First-principles data

CaTiO$_{3}$ in the perovskite structure with 1 Na and 1 Ta substituting for Ca and Ti, respectively, per 8 f.u., single quasirandom supercell, lattice fixed at its zero-stress parameters, P1 symmetry, a ≤ b ≤ c in pseudocubic notation, single-domain state at 0 K by r2SCAN+rVV10 with PBEsol's Born charges and ε∞ (remark: this method missed its lab check; the perovskite cell's tilts and polarity may come from its cation order; the cell is polar, so this may be a frozen ferroelectric's response; its force constants are noisier than usual; r2SCAN+rVV10 overestimates undoped CaTiO3's permittivity) => induced polarisation along the b axis at 1 MV/cm (softer polarity) 15.32 μC/cm2, energy storage density at 1 MV/cm along b, in the softer direction 4.96 J/cm³